SSeSn in P-3m1, substitutional Bi impurity at the Se site, 1 in 8 | PBE+D3 (remark: doubtful: it includes the strain energy of another functional's geometry) | substitutional energy 1.36 eV
manganese thiochromite in I4_1/amd, substitutional Bi impurity at the Mn site, 1 in 4 | DFT (LDA) (remark: doubtful) | c lattice constant 9.872 Å
CoHfNi3Si4Zr in P2 | r²SCAN+rVV10 (remark: doubtful: it includes the strain energy of another functional's geometry) | ΔE_mix vs. C222 Hf2CoNi3Si4 and C222 Zr2CoNi3Si4 0.392 meV/atom
rock-salt ZnO in Fm-3m, Al substituting for Zn, 1 in 16 | DFT-PBE | substitutional energy -2.61 eV